## AlCdO4Sc (R3m), point defect Cd(Sc)^{0}, 28 atoms per supercell, pure elements as reference
DFT (PBEsol) results
formation energy: 8.09 eV

## AuCu2I3 (P3m1), point defect V(Cu)^{0} (site 2 of 4), 36 atoms per supercell, pure elements as reference
DFT (PBEsol) results
formation energy: -0.22 eV

## β-RuP4 (P-1), neutral P vacancy (site 1 of 6), 30-atom cell, P-rich
r2SCAN meta-GGA results
remark: doubtful: it includes the strain energy of another functional's geometry
formation energy: 3.49 eV

## ordered Ga0.25Al0.75P (P1), point defect V(P)^{0} (site 2 of 4), 32 atoms per supercell, pure elements as reference
r2SCAN meta-GGA results
formation energy: 4.53 eV

## MnO3Zr (R-3), point defect H(i)^{0}, 40 atoms per supercell, pure elements as reference
optB86b-vdW results
remark: doubtful: it includes the strain energy of another functional's geometry
formation energy: 2.17 eV

## Cs2PtC2 (P-3m1), neutral C vacancy, 30-atom cell, from the pure elements
DFT (PBEsol) results
formation energy: 4.05 eV

## ordered Cd0.5Hg0.5S (R3m), point defect F(i)^{0}, 28 atoms per supercell, pure elements as reference
r2SCAN meta-GGA results
remark: doubtful
formation energy: -1.66 eV

## Hg3Zn2SeTe4 (Cm), neutral Cu interstitial, 30-atom cell, from the pure elements
r2SCAN meta-GGA results
formation energy: 1.40 eV

## CHfNZr (P3m1), point defect V(Zr)^{0}, 36 atoms per supercell, pure elements as reference
DFT (PBEsol) results
formation energy: 6.55 eV

## ordered In0.625Al0.375N (Cm), point defect V(N)^{0} (site 6 of 8), 32 atoms per supercell, pure elements as reference
PBE+D3 results
remark: doubtful: it includes the strain energy of another functional's geometry
formation energy: 3.43 eV

## rhombohedral alite (Ca3O5Si), point defect V(O)^{0} (site 5 of 9), 27 atoms per supercell, pure elements as reference
PBE+rVV10L results
remark: doubtful: it includes the strain energy of another functional's geometry
formation energy: 5.71 eV

## Al2COZr4 (P-3m1), point defect V(O)^{0}, 32 atoms per supercell, pure elements as reference
MACE-MPA-0 (machine-learned potential) results
formation energy: 4.37 eV